Within DD-r²SCAN, Y_Cd in zinc blende CdTe (charge-state-specific ground-state geometry) (remark: not checked against measurements) is found to have an isotropic elastic dipole in charge state +1 with the Fermi level at the VBM (positive for lattice expansion) of 5.1 eV.

Pb_Zn in zinc blende ZnSe (charge-state-specific ground-state geometry) was studied in DD-r²SCAN (remark: not checked against measurements), where its isotropic elastic dipole in charge state 0 (positive for lattice expansion) equals 11.0 eV.